Simulation summary

Calculations on Ba5Bi6O18 (space group R3m) with r²SCAN, for the best-conducting or the mean polarisation yield a photon energy at which the imaginary part of the interband dielectric function reaches 1 (highest-conductivity polarization or polarization average) of 0.69 eV and a lowest plasmon energy (best-conducting or mean polarization) of 1.24 eV.
Calculations on BiIn2GaO5 (space group P-6m2) with r²SCAN, for the best-conducting or the mean polarisation yield a photon energy at which the imaginary part of the interband dielectric function reaches 1 (highest-conductivity polarization or polarization average) of 2.11 eV and a lowest plasmon energy (best-conducting or mean polarization) of 2.02 eV.
Calculations on Mg3TaO2N2 (space group R-3m) with r²SCAN, for the best-conducting or the mean polarisation yield a photon energy at which the imaginary part of the interband dielectric function reaches 1 (highest-conductivity polarization or polarization average) of 2.82 eV and a lowest plasmon energy (best-conducting or mean polarization) of 2.01 eV.
Calculations on ZnIn5Sn2O12 (space group I212121) with r²SCAN, for the best-conducting or the mean polarisation yield a photon energy at which the imaginary part of the interband dielectric function reaches 1 (highest-conductivity polarization or polarization average) of 4.46 eV and a lowest plasmon energy (best-conducting or mean polarization) of 1.46 eV.
Calculations on Ba2BiF2 (space group I4/mmm) with r²SCAN+rVV10, for the best-conducting or the mean polarisation yield a photon energy at which the imaginary part of the interband dielectric function reaches 1 (highest-conductivity polarization or polarization average) of 3.49 eV and a lowest plasmon energy (best-conducting or mean polarization) of 2.16 eV.
With r²SCAN, for the best-conducting or the mean polarisation, we obtain for In2Ga3O7 (space group P63/mmc) a photon energy at which the imaginary part of the interband dielectric function reaches 1 (highest-conductivity polarization or polarization average) of 5.26 eV and a lowest plasmon energy (best-conducting or mean polarization) of 1.89 eV.
Calculations on PaC (space group Fm-3m) with r²SCAN+rVV10, for the best-conducting or the mean polarisation yield a photon energy at which the imaginary part of the interband dielectric function reaches 1 (highest-conductivity polarization or polarization average) of 0.92 eV.
Calculations on InSb2O6 (space group P42/mnm) with r²SCAN+rVV10, for the best-conducting or the mean polarisation yield a photon energy at which the imaginary part of the interband dielectric function reaches 1 (highest-conductivity polarization or polarization average) of 0.37 eV and a lowest plasmon energy (best-conducting or mean polarization) of 1.48 eV.
With r²SCAN, for the best-conducting or the mean polarisation, we obtain for ZrAl3C3 (space group P63/mmc) a photon energy at which the imaginary part of the interband dielectric function reaches 1 (highest-conductivity polarization or polarization average) of 1.95 eV and a lowest plasmon energy (best-conducting or mean polarization) of 1.65 eV.
With r²SCAN+rVV10, for the best-conducting or the mean polarisation, we obtain for Tl3Ta2O6 (space group P63/mcm) a photon energy at which the imaginary part of the interband dielectric function reaches 1 (highest-conductivity polarization or polarization average) of 1.17 eV and a lowest plasmon energy (best-conducting or mean polarization) of 3.14 eV.
With r²SCAN+rVV10, for the best-conducting or the mean polarisation, we obtain for Ba2SnSbO6 (space group P4/mmm) a photon energy at which the imaginary part of the interband dielectric function reaches 1 (highest-conductivity polarization or polarization average) of 4.38 eV and a lowest plasmon energy (best-conducting or mean polarization) of 1.76 eV.
With r²SCAN+rVV10, for the best-conducting or the mean polarisation, we obtain for Sr2Hg2Nb3O10 (space group I4/mmm) a photon energy at which the imaginary part of the interband dielectric function reaches 1 (highest-conductivity polarization or polarization average) of 2.33 eV and a lowest plasmon energy (best-conducting or mean polarization) of 1.58 eV.